Simulation summary

monoclinic Gd2MoO6 / DFT (r2SCAN) / isochoric specific heat at 298 K: 0.343 J/(g K)
BaZn2Si2O7 [Cmcm] / DFT (r2SCAN) / highest phonon frequency: 1064 cm-1 / highest longitudinal phonon frequency at gamma: 1064 cm-1 / mean phonon frequency: 420 cm-1 / Debye temperature of the mean phonon frequency: 806 K / widest phonon gap: 162 cm-1 / zero point energy: 78.1 meV/atom
BiO3Sc [C2/c, #15] / DFT (r2SCAN) / strongest Raman line: 400 cm-1 / strongest Raman line percent of area: 23 / strongest Raman line efficiency: 480 ×10⁻⁹ per cm per sr / total Raman efficiency: 2000 ×10⁻⁹ per cm per sr / mean electronic permittivity: 5.27
AlS5ScSr2 [Cmc21, #36] / DFT (r2SCAN) / largest longitudinal e: 0.16 C/m² / largest longitudinal d: 1.3 pC/N / largest shear d: 4.6 pC/N / size of hydrostatic d: 2.9 pC/N / largest longitudinal g: 11.4 mV m/N / largest thickness coupling k2: 0.2 %
BC4CuN4 [P-43m, #215], conduction electrons / r2SCAN + SOC / highest power factor over relaxation time (300 K): 24 ×10¹⁰ W/(m K² s) / highest power factor over relaxation time (600 K): 39 ×10¹⁰ W/(m K² s) / highest power factor over relaxation time (900 K): 44 ×10¹⁰ W/(m K² s)
α-(UO2)2(C2O4)(OH)2·2H2O, p-type carriers / HSE06 + SOC / highest power factor over relaxation time (300 K): 11 ×10¹⁰ W/(m K² s) / highest power factor over relaxation time (600 K): 13 ×10¹⁰ W/(m K² s) / highest power factor over relaxation time (900 K): 11 ×10¹⁰ W/(m K² s)
Bi2O6TiZn [Cm, #8] / r2SCAN+rVV10 / spontaneous polarisation: 154 μC/cm² / switching barrier upper bound: 134 meV/atom / polar well depth upper bound: 134 meV/atom / ideal switching field upper bound: 22.8 MV/cm / non-polar reference's energy above the crystal: 134 meV/atom
AgInS4Zr [Imma, #74], p-type carriers / HSE06 + SOC / Seebeck coefficient at 900 K (doping 1e+18 per cm³): 771 μV/K / Seebeck coefficient at 900 K (doping 1e+19 per cm³): 574 μV/K / Seebeck coefficient at 900 K (doping 1e+20 per cm³): 376 μV/K / Seebeck coefficient at 900 K (doping 1e+21 per cm³): 184 μV/K
Ba4SrTe5 [R-3m, #166] / HSE06 + SOC / undoped Seebeck coefficient (a, 900 K): -341 μV/K
CuN3 [I41/amd, #141], p-type carriers / HSE06 + SOC / Seebeck coefficient at 600 K (doping 1e+18 per cm³): 624 μV/K / Seebeck coefficient at 600 K (doping 1e+19 per cm³): 426 μV/K / Seebeck coefficient at 600 K (doping 1e+20 per cm³): 236 μV/K / Seebeck coefficient at 600 K (doping 1e+21 per cm³): 96 μV/K
Al2Ca2MgO12Si3 [P1, #1], p-type carriers / r2SCAN + SOC (remark: The holes are so heavy that they may hop rather than move in bands, which the calculation assumes) / Seebeck coefficient at 600 K (doping 1e+18 per cm³): 847 μV/K / Seebeck coefficient at 600 K (doping 1e+19 per cm³): 648 μV/K / Seebeck coefficient at 600 K (doping 1e+20 per cm³): 450 μV/K / Seebeck coefficient at 600 K (doping 1e+21 per cm³): 250 μV/K
CrHfNbO6 [P42nm, #102] / r2SCAN+U and HSE06 / largest shear thickness coupling k2: 0.3 % / largest clamped film e31f: 0.31 C/m² / largest harvesting figure: 0.33 GPa
B2Be2CaFKO6 [P-31c, #163], T = 300 K / DFT (r2SCAN) / frequency below which heat is carried (50%): 91 cm-1 / frequency below which heat is carried (90%): 385 cm-1
Co2SiV [Fm-3m, #225] / DFT (r2SCAN) / vibrational free energy (50 K): 45 meV/atom / vibrational free energy (100 K): 44 meV/atom / vibrational free energy (200 K): 34 meV/atom / vibrational free energy (298 K): 14 meV/atom / vibrational free energy (600 K): -88 meV/atom / vibrational free energy (1000 K): -282 meV/atom
As2Mg [I4122, #98], T = 600 K / DFT (r2SCAN) / median free path (heat carriers): 30 nm / median speed (heat carriers): 2.1 km/s / median lifetime (heat carriers): 13 ps
In2Te3 [Cc, #9], p-type carriers / r2SCAN + SOC (remark: The undoped crystal's own electrons and holes change the coefficient by 10 μV/K or more up to 10¹⁸ per cm³ at 900 K, and the second set's often at heavier doping and lower temperature too. Those values hang on the gap, and on giving electrons and holes the same relaxation time. r2SCAN usually makes a gap too narrow. HSE06 gives these bands a gap of 1.03 eV) / highest power factor over relaxation time (300 K): 3.5 ×10¹⁰ W/(m K² s) / highest power factor over relaxation time (600 K): 10 ×10¹⁰ W/(m K² s) / highest power factor over relaxation time (900 K): 17 ×10¹⁰ W/(m K² s)
AgO6TlV2 [C2/c, #15] / DFT (r2SCAN) / highest phonon frequency: 963 cm-1 / highest longitudinal phonon frequency at gamma: 961 cm-1 / mean phonon frequency: 332 cm-1 / Debye temperature of the mean phonon frequency: 637 K / widest phonon gap: 118 cm-1 / zero point energy: 61.8 meV/atom
RhSmSn [P-62m, #189] / DFT (r2SCAN) / rms displacement along one axis at 0 K (Sm): 0.036 Å / rms displacement along one axis at 0 K (Rh): 0.040 Å / rms displacement along one axis at 0 K (Sn): 0.037 Å
N3OZr4 [Cmmm, #65] / DFT (r2SCAN) (remark: without LO-TO splitting) / highest zone-center phonon: 611 cm-1
CaO6SnW [P-31c, #163] / DFT (r2SCAN) / rms displacement at 298 K (Ca, c): 0.082 Å / rms displacement at 298 K (Ca, perpendicular to c): 0.096 Å / rms displacement at 298 K (Sn, c): 0.094 Å / rms displacement at 298 K (Sn, perpendicular to c): 0.069 Å / rms displacement at 298 K (W, c): 0.095 Å / rms displacement at 298 K (W, perpendicular to c): 0.067 Å
CdPdPr [P-62m, #189] / DFT (r2SCAN) / electron phonon coupling lambda: 0.51 / three lowest branches share of lambda: 21 % / superconducting temperature without 4f moments: 0.77 K / superconducting temperature anisotropic without 4f moments: 0.80 K / superconducting temperature by McMillan's formula without 4f moments: 0.87 K / superconducting temperature by Allen and Dynes formula without 4f moments: 0.89 K
Ag2BaF2Se2Sr [P4mm, #99], conduction electrons / HSE06 + SOC / Seebeck coefficient at 300 K (doping 1e+18 per cm³): -344 μV/K / Seebeck coefficient at 300 K (doping 1e+19 per cm³): -161 μV/K / Seebeck coefficient at 300 K (doping 1e+20 per cm³): -46 μV/K
Fe3PtN [Pm-3m] / DFT-PBEsol / current weighted mean free path at 300 K: 8.3 nm / currents spin polarisation towards the majority: 54 %
CaHfO3 [P4mm] / DFT (r2SCAN) / strongest infrared line: 617 cm-1 / strongest infrared line's intensity: 1612 km/mol / total infrared intensity: 5251 km/mol / highest polar longitudinal frequency: 778 cm-1